We ran r²SCAN+D3(BJ) on SiIn (space group Fm-3m) and found that its density of states within about 0.2 eV of the Fermi energy is 0.449 states/eV per atom and its ⟨vF⟩ is 12.93 10⁵ m/s. When Zr4CN3 (space group Cmmm) (+1.5% biaxial strain in the (001) plane, other dimensions held) is calculated with RPBE, the density of states within about 0.2 eV of the Fermi energy is 0.295 states/eV per atom.